Computed values

When an O atom (bonded to 1 Ga and 2 Zn; to 1 Ga and 3 Zn without the defect; 3.91 Å from the defect) at interstitial H (charge -1; as a hydroxyl; nearest metals Ga at 2.4 Å, Zn at 2.6 Å, Ga at 2.6 Å, In at 2.7 Å and In at 2.9 Å) in a-InGaZnO₄ obtained at a quenching rate of 3 K ps⁻¹ is calculated with r2SCAN (remark: such values missed their lab check; a learned potential made the glass; metals trap two of the electrons, and in HSE06 such forms are almost never as stable as charge +1; includes a lasting rearrangement of the glass), the ¹⁷O C_Q is 3.85 MHz and the asymmetry parameter η of the electric field gradient tensor is 0.44.